Calculated properties

C₂₆H₂₀Eu₂N₄O₁₈ (#2) was studied in r2SCAN+rVV10 shifted to the HSE06 gap, where its energy at which direct absorption first reaches 1 per micrometre equals 2.81 eV, its calculated optical absorption onset relative to E_g equals 0.01 eV, its energy at which direct absorption first reaches 10 per micrometre equals 5.65 eV, its α_dir(589 nm) equals 0.00 per μm and its photovoltaic efficiency limit of a 0.5 μm film from direct optical transitions equals 6.8 %.

Within r2SCAN shifted to the HSE06 gap, RaSbO2Cl (Cmcm) is found to have an energy at which direct absorption first reaches 1 per micrometre of 4.52 eV, a calculated optical absorption onset relative to E_g of 0.75 eV, an energy at which direct absorption first reaches 10 per micrometre of 5.08 eV, an α_dir(589 nm) of 0.00 per μm and a photovoltaic efficiency limit of a 0.5 μm film from direct optical transitions of 0.0 %.

Within r2SCAN+U shifted to the HSE06 gap, AlCoLiF₆ (#102) is found to have an energy at which direct absorption first reaches 1 per micrometre of 7.32 eV, a calculated optical absorption onset relative to E_g of 2.03 eV, an energy at which direct absorption first reaches 10 per micrometre of 9.19 eV, an α_dir(589 nm) of 0.00 per μm and a photovoltaic efficiency limit of a 0.5 μm film from direct optical transitions of 0.0 %.

LuAg(CO3)2 (C2/c) was studied in r2SCAN shifted to the HSE06 gap, where its energy at which direct absorption first reaches 1 per micrometre equals 5.64 eV, its calculated optical absorption onset relative to E_g equals 0.75 eV, its energy at which direct absorption first reaches 10 per micrometre equals 7.01 eV, its α_dir(589 nm) equals 0.00 per μm and its photovoltaic efficiency limit of a 0.5 μm film from direct optical transitions equals 0.0 %.

Ga₂NaRbCl₈ (#148) was studied in r2SCAN+rVV10 shifted to the HSE06 gap, where its energy at which direct absorption first reaches 1 per micrometre equals 6.10 eV, its calculated optical absorption onset relative to E_g equals 0.02 eV, its energy at which direct absorption first reaches 10 per micrometre equals 6.53 eV, its α_dir(589 nm) equals 0.00 per μm and its photovoltaic efficiency limit of a 0.5 μm film from direct optical transitions equals 0.0 %.

Within r2SCAN+U shifted to the HSE06 gap, CoLiP₂O₇ (#1) is found to have an energy at which direct absorption first reaches 1 per micrometre of 3.01 eV, a calculated optical absorption onset relative to E_g of 0.02 eV, an energy at which direct absorption first reaches 10 per micrometre of 3.11 eV, an α_dir(589 nm) of 0.00 per μm and a photovoltaic efficiency limit of a 0.5 μm film from direct optical transitions of 4.5 %.

Within r2SCAN+rVV10 shifted to the HSE06 gap, C₁₇H₁₄ClNO (#4) is found to have an energy at which direct absorption first reaches 1 per micrometre of 4.33 eV, a calculated optical absorption onset relative to E_g of 0.08 eV, an energy at which direct absorption first reaches 10 per micrometre of 4.47 eV, an α_dir(589 nm) of 0.00 per μm and a photovoltaic efficiency limit of a 0.5 μm film from direct optical transitions of 0.0 %.

HfZnMgO₄ (#74) was studied in r2SCAN shifted to the HSE06 gap, where its energy at which direct absorption first reaches 1 per micrometre equals 5.11 eV, its calculated optical absorption onset relative to E_g equals 0.04 eV, its energy at which direct absorption first reaches 10 per micrometre equals 6.18 eV, its α_dir(589 nm) equals 0.00 per μm and its photovoltaic efficiency limit of a 0.5 μm film from direct optical transitions equals 0.0 %.